ordered NiGe0.5Si0.5 (space group P21/m, monoclinic) by DFT (PBE) → average distance d_avg from Ni to the 10 nearest atoms 2.543 angstrom